When Cu2CoLa6Ba3 (#162) (ordered P-31m structure with 33% unlike-atom pairs) is calculated with DFT-r2SCAN, the formation energy is 0.1 eV per atom.
We ran r2SCAN+D3(BJ) on ZrSn2S2Te2Se2 (C2/m) (remark: doubtful: it includes the strain energy of another functional's geometry) and found that its formation energy is -0.7 eV per atom.
We ran DFT-HSE06 on MgCdHg2Se4 (P4mm) (remark: doubtful: it includes the strain energy of another functional's geometry) and found that its formation energy is -0.5 eV per atom.
When AgCo2S4 (#227) is calculated with DFT-HSE06 (remark: doubtful: it includes the strain energy of another functional's geometry), the formation energy is -0.4 eV per atom.